## Cd4Zn4Se7Te in Pm, neutral Te-on-Cd antisite (site 2 of 4), 32-atom cell, from the pure elements
r2SCAN+D3(BJ)-ATM results
E_form: 3.12 eV

## CdHg6ZnSe8 in P-42m, #111, neutral vacancy on the Hg sublattice (V_Hg) (site 3 of 3), 32 atoms per supercell, pure elements as reference
r2SCAN+SOC results
remark: doubtful: it includes the strain energy of another functional's geometry
E_form: 2.23 eV